Calculated properties

(Na, Nb) co-substituted perovskite BaTiO3 (4 Na on Ba sites and 4 Nb on Ti sites per 8 formula units), one quasi-random cell, stress-free, space group Cc, pseudocubic axes a ≤ b ≤ c / r2SCAN+rVV10 (remark: this method missed its lab check; the cell is polar, so this may be a frozen ferroelectric's response; its force constants are noisier than usual) / a-axis soft-mode frequency 38 cm⁻¹ / frequency of the soft mode polarized along b 96 cm⁻¹ / soft-mode frequency along the c axis 96 cm⁻¹ / fractional soft-mode contribution to ε_ion along a 0.42 / Δε_soft/ε_ion along b 0.16 / fraction of the c-axis ionic permittivity due to the soft mode 0.16
perovskite BaTiO3 with 6 Nd for Ba and 6 Al for Ti in 8 formula units, one quasi-random cell, stress-free, space group Ama2, pseudocubic axes a ≤ b ≤ c / r2SCAN+rVV10 (remark: this method missed its lab check) / a-axis soft-mode frequency 173 cm⁻¹ / frequency of the soft mode polarized along b 173 cm⁻¹ / soft-mode frequency along the c axis 173 cm⁻¹ / fractional soft-mode contribution to ε_ion along a 0.37 / Δε_soft/ε_ion along b 0.21 / fraction of the c-axis ionic permittivity due to the soft mode 0.21
perovskite BaZrO3 with 1 Ge for Zr in 8 formula units, stress-free, space group Pm-3m, pseudocubic axes a ≤ b ≤ c / r2SCAN+rVV10 (remark: this method missed its lab check; its symmetry isn't settled) / a-axis soft-mode frequency 118 cm⁻¹ / frequency of the soft mode polarized along b 118 cm⁻¹ / soft-mode frequency along the c axis 118 cm⁻¹ / fractional soft-mode contribution to ε_ion along a 0.37 / Δε_soft/ε_ion along b 0.37 / fraction of the c-axis ionic permittivity due to the soft mode 0.37
anatase TiO2 with 1 S for O in 16 formula units, stress-free, space group P1, the ideal anatase cell's axes a ≤ b / GGA-PBEsol (remark: the same calculation in r2SCAN+rVV10 missed its lab check; functionals give different space groups; the cell is polar, so this may be a frozen ferroelectric's response) / a-axis soft-mode frequency 236 cm⁻¹ / frequency of the soft mode polarized along b 75 cm⁻¹ / soft-mode frequency along the c axis 321 cm⁻¹ / fractional soft-mode contribution to ε_ion along a 0.15 / Δε_soft/ε_ion along b 0.16 / fraction of the c-axis ionic permittivity due to the soft mode 0.23